First-principles data

Formula; Symmetry; Method; Calculated density [g/cm^3]; Energy above the convex hull of competing phases [meV per atom]; Atomisation energy per atom [eV per atom]
potassium gallium selenide (KGaSe2); I4/mcm; PBE; 4.02; -43; 3.12